At the r²SCAN level, a neutral magnesium-site vacancy in BaMg$_{6}$Ag$_{4}$ (space group P$\bar{6}$m2) shows a change of the net moment by a vacancy of 0.00 μB.

According to r²SCAN, a neutral yttrium-site vacancy in Y$_{3}$In (space group P6$_{3}$/mmc) has a change of the net moment by a vacancy of -2.78 μB.

According to r2SCAN+rVV10, a neutral oxygen-site vacancy in Ba$_{4}$O$_{3}$ (space group R$\bar{3}$m) has a change of the net moment by a vacancy of 0.00 μB.

At the r²SCAN level, a neutral oxygen-site vacancy in ZnAl$_{10}$O$_{16}$ (space group R3m) shows a change of the net moment by a vacancy of 0.00 μB.